{"compound": "Cu1 Ga2 Mg5", "space_group": "No. 194", "method": "r2SCAN", "bulk modulus B_0 [GPa]": 56}
{"compound": "NdCrAsO", "space_group": "P4/nmm", "method": "r2SCAN", "bulk modulus B_0 [GPa]": 82}
{"compound": "La1 Ru2 Si4 Y1", "space_group": "No. 6", "method": "r2SCAN", "bulk modulus B_0 [GPa]": 132}
{"compound": "In2 Mg2 Sr1", "space_group": "No. 139", "method": "r2SCAN", "bulk modulus B_0 [GPa]": 39}
{"compound": "Al1 Ge1 Mn6", "space_group": "No. 200", "method": "r2SCAN", "bulk modulus B_0 [GPa]": 74}
{"compound": "Ba2 Bi4 Ni1 Rh1", "space_group": "No. 38", "method": "r²SCAN+rVV10", "bulk modulus B_0 [GPa]": 57}
{"compound": "Dy3Si2O6Cl5", "space_group": "C2/m", "method": "r2SCAN", "bulk modulus B_0 [GPa]": 61}
{"compound": "Mn6O7F5", "space_group": "Cm", "method": "r²SCAN+U", "bulk modulus B_0 [GPa]": 122}
{"compound": "wurtzite-derived Mg2SbN3", "method": "r2SCAN", "bulk modulus B_0 [GPa]": 125}
{"compound": "C6H6N4O8", "space_group": "No. 2", "method": "r²SCAN+rVV10", "bulk modulus B_0 [GPa]": 18}
{"compound": "Co2 F6 Zn1", "space_group": "No. 162", "method": "r²SCAN+U", "bulk modulus B_0 [GPa]": 110}
{"compound": "Bi2 In1 Mg1 O6", "space_group": "No. 146", "method": "r2SCAN", "bulk modulus B_0 [GPa]": 117}